DFT results

compound & symmetry & system & method & result \\
\hline
In2BiBr & Imm2, #44 & +1.5% biaxial strain in the (001) plane & DFT (PBEsol) & longest Br–neighbour distance in the first coordination sphere 3.057 Å; out-of-plane strain normal to (001) -1.448 % \\
BiSeBr & Pnma, #62 & +1.6% uniaxial strain along [100] & PBE+D3(BJ) & longest Br–neighbour distance in the first coordination sphere 3.064 Å \\